compound, space group, case, method, lattice constant a [Å], lattice constant b [Å], density [g/cm³]
AgPbBr3, Pm, -1.2% biaxial strain in the (001) plane, r²SCAN, 5.949, 4.395, 5.029